We ran WC on monoclinic Hf2Co3Ni4 (space group C2/m) (remark: doubtful: it includes the strain energy of another functional's geometry) and found that its ΔH_f is -0.4 eV atom⁻¹. When tetragonal MgZrPd2 (space group I4mm) is calculated with PBEsol, the ΔH_f is -0.7 eV atom⁻¹.